Computed values

Hf<sub>2</sub>Hg (space group I4/mmm, tetragonal), (105) surface plane | r²SCAN | vacuum work function 4.07 eV
Ag<sub>2</sub>SiTe<sub>2</sub>Se (space group Cmc2<sub>1</sub>, orthorhombic) | r²SCAN | density 5.63 g/cc | energy relative to competing phases 62 meV atom⁻¹ | cohesive energy per atom 3.07 eV/atom
Nb<sub>6</sub>RhPd (space group Pm-3, cubic) | r²SCAN | atomic volume 17.2 Å^3/atom
BaCr<sub>2</sub>(P<sub>2</sub>O<sub>7</sub>)<sub>2</sub> (space group P-1, triclinic) | r2SCAN+U | net spin moment 0.00 μB/atom
Cu<sub>2</sub>ZrAl (space group P4/mmm, tetragonal) | r²SCAN | rigidity modulus 48 GPa | Young modulus 126 GPa
NaTl-type LiGa | r²SCAN | net spin moment 0.00 μB/atom
vanadium(II) oxide (VO) (space group Pmmn, orthorhombic), temperature: 300, mass of: O, mass: 32.0 | Boltzmann equation in r2SCAN+U, with O's mass set to 32 (remark: without scattering by spins) | orientation-averaged phonon thermal conductivity at 300 K from the Boltzmann transport equation using r²SCAN+U and a modified mass for one element 70.38 W/mK | largest eigenvalue of the κ<sub>l</sub> tensor at 300 K (Peierls–Boltzmann equation, r2SCAN+U, mass of one species rescaled) 84.40 W/mK | smallest principal value of the lattice thermal conductivity tensor at 300 K from the Boltzmann transport equation with r²SCAN+U and a modified mass for one element 59.93 W/mK | lattice thermal conductivity anisotropy ratio κ<sub>max</sub>/κ<sub>min</sub> at 300 K (BTE, r2SCAN+U, one element's mass changed) 1.41 | average isotopically pure lattice thermal conductivity at 300 K (BTE, r2SCAN+U, atomic mass of one element modified) 70.59 W/mK | κ<sub>L</sub> along a at 300 K (r2SCAN+U BTE, one element's mass changed) 84.40 W/mK
Sc<sub>2</sub>GaSn<sub>3</sub> (space group I4<sub>1</sub>/amd, tetragonal) | Ziman's formula (on r2SCAN's electron-phonon coupling, with PBEsol's spin-orbit correction) | phonon-limited TCR at 300 K 0.352 % per K